Ta2InSe2S2 (space group Imm2), (100) slab, 8.5 Å film | PBEsol | surface energy γ 1.10 J/m^2